Simulation summary

Q: What does r2SCAN+rVV10 give for one Nb atom on substrate-free monolayer 1H-MoS2 with an isolated O_S point defect in the top S sublayer (landing site for approach from below)?
A: The Bader charge of Nb is 1.12 e, the site-projected moment of Nb (Hirshfeld scheme) is 2.61 μB, the N↑ − N↓ is 5 μB, the shortest Nb-S distance is 2.37 angstrom and the shortest Nb-Mo distance is 2.94 angstrom.

Task: estimate the r2SCAN+rVV10 result for single Nb adatom on a free-standing pristine 1T-ZrS2 monolayer (as adsorbed).
Answer: Bader charge of Nb 1.14 e, site-projected moment of Nb (Hirshfeld scheme) 0.57 μB, N↑ − N↓ 1 μB, shortest Nb-S distance 2.35 angstrom and shortest Nb-Zr distance 3.03 angstrom

Task: estimate the r2SCAN on r2SCAN+rVV10 geometries result for a Nb atom (in Cl3Nb; bonded to 3 Cl, and to 2 Ru and 2 Al of the surface) of reacted NbCl5 (split into Cl3Nb (on Al and Ru) and 2 × Cl (on Al and Ru)) on clean RuAl(110) (adsorbate coverage of 1.00 per nm²) (remark: other products may be lower).
Answer: ground-state q_Bader(Nb) 1.71 e, atoms-in-molecules (AIM) charge on Nb with the core vacancy present and its charge counted 1.29 e and extra electrons in the adsorbate's Bader volumes with the core hole relative to the ground state (overestimate of charge transfer) 1.26

Task: estimate the r2SCAN on r2SCAN+rVV10 geometries result for a Nb atom (in Cl4Nb; bonded to 4 Cl, and to 3 Rh of the surface) of reacted NbCl5 (split into Cl4Nb (on Rh) and Cl (on Rh)) on adsorbate-free Rh(111) (adsorbate coverage of 1.01 per nm²) (remark: other products may be lower).
Answer: ground-state q_Bader(Nb) 1.90 e, atoms-in-molecules (AIM) charge on Nb with the core vacancy present and its charge counted 1.49 e and extra electrons in the adsorbate's Bader volumes with the core hole relative to the ground state (overestimate of charge transfer) 1.23

Q: What does r2SCAN+rVV10 give for single Nb adatom on a free-standing pristine 1T-HfS2 monolayer (as adsorbed)?
A: The Bader charge of Nb is 1.09 e, the site-projected moment of Nb (Hirshfeld scheme) is 0.58 μB, the N↑ − N↓ is 1 μB, the shortest Nb-S distance is 2.35 angstrom and the shortest Nb-Hf distance is 3.01 angstrom.

Task: estimate the r2SCAN+rVV10 result for one niobium atom on a free-standing graphene sheet with a double-vacancy defect (as adsorbed).
Answer: Bader charge of Nb 1.70 e, site-projected moment of Nb (Hirshfeld scheme) 0.69 μB, N↑ − N↓ 1 μB and shortest Nb-C distance 2.09 angstrom

Q: What does PBEsol give for cleavage fracture on a (0001) plane decorated with Nb_Co substitutional defects in Co (P6_3/mmc) (Nb in the uncleaved crystal, Nb areal density 4.78 nm⁻², i.e. 1 per 4 primitive 2D cells, uncharged cell, interlayer spacing 1.98 Å at the cut)?
A: The Bader charge on Nb is 1.03 e, the minimum Nb-Co distance is 2.457 angstrom, the μ(Nb) is 0.40 μB and the expansion perpendicular to the sheet is 0.15 angstrom.

Q: What does r²SCAN give for interstitially incorporated Nb in amorphous Ta2N (inserted into the largest voids, then relaxed, average over sites) (remark: a learned potential made the glass)?
A: The Bader charge of Nb at its equilibrium site is 0.85 e, the V_Bader(Nb) at the energy minimum is 15.0 Å³, the local magnetic moment of Nb in the relaxed position is 0.0 μB and the d_min(Nb–X) at rest, X = any neighbouring atom is 2.17 angstrom.

Q: What does r2SCAN+rVV10 give for one Nb atom on free-standing monolayer 1H-WSe2 with one W vacancy (where it lands from above)?
A: The Bader charge of Nb is 1.23 e, the site-projected moment of Nb (Hirshfeld scheme) is 1.80 μB, the N↑ − N↓ is 1 μB and the shortest Nb-Se distance is 2.40 angstrom.